## EuPt3In2 (P6/mmm)
DFT (PBE) results
D<sub>calc</sub>: 12.66 g/cc
decomposition energy ΔE<sub>d</sub> (compound minus competing phases): 78 meV/atom
cohesive energy of the solid: 4.51 eV per atom
density of states at the Fermi level: 0.47 per eV per atom

## monoclinic ThCl<sub>2</sub>F<sub>2</sub> (#12)
DFT (r2SCAN) results
D<sub>calc</sub>: 5.12 g/cc
decomposition energy ΔE<sub>d</sub> (compound minus competing phases): 33 meV/atom
cohesive energy of the solid: 5.50 eV per atom

## Cs2AgNiF6 (Cmcm)
r2SCAN+U results
total magnetic moment per atom: 0.00 Bohr magnetons per atom

## cubic Cd<sub>3</sub>MnSe<sub>4</sub> (#215)
DFT (r2SCAN) results
total magnetic moment per atom: 0.00 Bohr magnetons per atom

## RbBi2F7 (C2)
hybrid DFT (HSE06) results
heat of formation: -2.55 eV per atom

## orthorhombic Cs<sub>2</sub>CuSb (#63), species: O2
DFT (r2SCAN) results
energy release (−ΔE) on reactive uptake of O<sub>2</sub>: 6.16 eV per molecule
O<sub>2</sub> mass uptake (step 1): 4.6 %

## V3CAs (Cmcm), (130) surface
RPBE results
RPBE activation energy for H<sub>2</sub> dissociation from the gas phase: 0.04 eV
RPBE activation energy for H<sub>2</sub>* dissociation: 0.15 eV
transition-state energy E<sub>TS</sub> for dissociative adsorption of H<sub>2</sub> with the RPBE functional: 0.03 eV
RPBE molecular adsorption energy of H<sub>2</sub>: -0.12 eV
DFT-RPBE energy of side-by-side H<sub>2</sub> dissociation products: -0.40 eV

## trigonal LuAgTe<sub>2</sub> (#156)
hybrid DFT (HSE06) results
computed band gap: 1.78 eV